{"formula": "Yb₉Si₁₃Ge₂", "sg": "No. 146", "case": "far configuration", "xc": "hybrid DFT (HSE06)", "remark": "doubtful: it includes the strain energy of another functional's geometry", "E(pair) − E(isolated defects) [eV]": 0.011}
{"formula": "Ta₄CoP", "sg": "No. 124", "xc": "HSEsol", "theoretical band-gap energy [eV]": 0.00}